BC8 silicon by DFT (PBEsol) -> lattice constant a 6.605 Å, crystal density 2.590 g cm⁻³, ⟨d<sub>NN</sub>⟩ 2.335 Å, d<sub>min</sub>(Si–any atom) 2.335 Å [experimental value: a = 6.64 Å (BC8, phase formed at high pressure), density 2.559 g/cm³ (Si-III (gamma), cubic, metastable, after pressure release)]
cubic lithium hydride (LiH) (Fm-3m), -1.2% biaxial strain in the (111) plane by DFT (PBEsol) -> lattice constant a 3.950 Å, crystal density 0.856 g cm⁻³, ⟨d<sub>NN</sub>⟩ 1.975 Å, shortest H–X distance (X in the first shell) 1.975 Å, longest center-to-vertex distance in the H coordination polyhedron 1.975 Å, strain perpendicular to the (111) plane 0.110 % [experimental value: unstrained LiH (NaCl type, Fm-3m): a = 4.08 Å (298 K); unstrained LiH (rock-salt, Fm-3m): density 0.8 g/cm³]